First-principles data

crystal & space group & case & theory & remark & result \\
\hline
Ca$_{3}$O$_{4}$Y(210) & Pm$\bar{3}$m & - & DFT (r2SCAN) & - & γ$_{surf}$ 1.05 J/m^2 \\
CrO$_{6}$Rh$_{3}$ & R3 & temperature: 300 & DFT (r2SCAN) & - & proportion of heat-carrying phonon scattering due to four-phonon interactions in an r2SCAN BTE calculation at room temperature 2.0 %; cutoff MFP giving half of the total lattice thermal conductivity at room temperature by the BTE with the r2SCAN meta-GGA 226.0 nm \\
F$_{3}$N(10$\bar{1}$0) & P6$_{3}$mc & - & r2SCAN+rVV10 & - & γ$_{surf}$ 0.08 J/m^2 \\
AlSiSr(0001) & P$\bar{6}$m2 & - & DFT (r2SCAN) & - & γ$_{surf}$ 0.90 J/m^2 \\
Ge$_{3}$N$_{4}$(211) & I$\bar{4}$3d & - & DFT (r2SCAN) & may be polar & γ$_{surf}$ 2.33 J/m^2 \\
LiSbO2 & P21/c & - & r2SCAN+rVV10 & - & calculated electronic band gap 3.44 eV \\
N$_{4}$SiZr$_{2}$(310) & Fd$\bar{3}$m & - & DFT (r2SCAN) & - & γ$_{surf}$ 1.13 J/m^2 \\
CsPrZnSeS2 & Cmcm & - & hybrid DFT (HSE06) & 4f levels left out & calculated minimum direct band gap 3.41 eV \\
LaInSb2 & Pnma & (211) surface & DFT (r2SCAN) & - & work function φ 3.80 eV \\
Hf$_{5}$Mg$_{3}$N$_{8}$ & R$\bar{3}$m & - & DFT (r2SCAN) & - & reflectance contrast between polarisations at 555 nm 0 points \\
ReRuSi$_{2}$ & Fm$\bar{3}$m & - & DFT (PBEsol) & - & shear modulus μ 107 GPa; Young's modulus (Y) 285 GPa \\
Ti4Ag9C3 & R-3m & - & DFT (r2SCAN) & - & magnetization M 0.00 μ_B/atom \\